Simulation summary

compound; case; theory; remark; isotropic HFCC of ²⁹Si [MHz]; axial spin-dipolar term b of the ²⁹Si A-tensor (A∥ = a_iso + 2b) [MHz]
4H-SiC; Si_C-O_i associate, 4H polytype, charge +1, spin 1/2, on the quasi-cubic site of C, about C1 symmetry, nucleus: Si with 4 C at 1.87 to 1.89 Å, 4.63 Å from the atom with the most spin; DD-PBE0 on HSE06 geometries; "this charge is never the stable one; the isotropic part lacks core polarization"; -51.2; -7.05
Si-I; Pt_Si-S_Si associate, charge -1, spin 1/2, about Cs symmetry, nucleus: Si with 1 Pt at 2.35 Å and 3 Si at 2.35 to 2.37 Å, 2.35 Å from the atom with the most spin, mean of 2 alike; PBEsol on HSE06 geometries; "this charge is never the stable one; the isotropic part lacks core polarization"; -78.5; -10.4